DFT results

- strontium calcium ruthenium silicide SrCaRu2Si2 (P4mm): DFT-r2SCAN abs(C_Q) for Ca 0.548 MHz, position of the highest-frequency peak in the calcium NQR spectrum 0.117 MHz, EFG tensor eigenvalue V_zz for Ru 9.58 ×10²¹ V/m², ruthenium electric field gradient (EFG) asymmetry parameter 0.02, abs(C_Q) for Ru 107 MHz, position of the highest-frequency peak in the ruthenium NQR spectrum 32.0 MHz